Calculated properties

According to r²SCAN+rVV10, triisobutylaluminium adsorbed on SiOCH, modeled as methylated amorphous SiO2 with 2.8 Si-CH3 and 1.4 OH per nm² (surface cell area 1.45 nm²) (remark: crowded by its periodic images; one patch of a glass that a learned potential made; the slab may have a lower form) has a d_min(Al_molecule–O_surface) of 2.02 Å and a net Bader charge of the adsorbed molecule of 0.04 e.